Computed values

formula	system	functional	remark	energy relative to the wurtzite film [meV per formula unit]
layered hexagonal GaN doped with 41.7 cat% Sc, held flat	clamped to the wurtzite phase's (0001) plane at +3% biaxial strain, one quasi-random Ga28Sc20N48 cell	HSE06 on r²SCAN+rVV10 geometries	not checked against measurements	127.6
layered hexagonal Al0.75Sc0.25N doped with 8.33 cat% B, held flat	clamped to the wurtzite phase's (0001) plane at -2% biaxial strain, one quasi-random Al32Sc12B4N48 cell	DFT-PBEsol	not checked against measurements	261.3
layered hexagonal (held flat) GaN with La on 16.7% of the cation sites	clamped to the wurtzite phase's (0001) plane at +3% biaxial strain, one quasi-random Ga40La8N48 cell	DFT-r2SCAN	not checked against measurements	357.9
layered hexagonal AlN doped with 50 cat% Sc, held flat	clamped to the wurtzite phase's (0001) plane at -3% biaxial strain, one quasi-random Al24Sc24N48 cell	DFT-r2SCAN	not checked against measurements	284.5
layered hexagonal Al0.67Sc0.33N doped with 16.7 cat% La, held flat	clamped to the wurtzite phase's (0001) plane at -2% biaxial strain, one quasi-random Al24Sc16La8N48 cell	r²SCAN+rVV10	not checked against measurements	336.0
layered hexagonal AlN doped with 8.33 cat% B, held flat	clamped to the wurtzite phase's (0001) plane at +3% biaxial strain, one quasi-random Al44B4N48 cell	HSE06 on r²SCAN+rVV10 geometries	not checked against measurements	232.5
layered hexagonal (held flat) AlN with Sc on 25% of the cation sites	clamped to the wurtzite phase's (0001) plane at +2% biaxial strain, one quasi-random Al36Sc12N48 cell	r²SCAN+rVV10	not checked against measurements	155.4
layered hexagonal Al0.67Sc0.33N doped with 16.7 cat% B, held flat	clamped to the wurtzite phase's (0001) plane at -2% biaxial strain, one quasi-random Al24Sc16B8N48 cell	HSE06 on r²SCAN+rVV10 geometries	not checked against measurements	236.3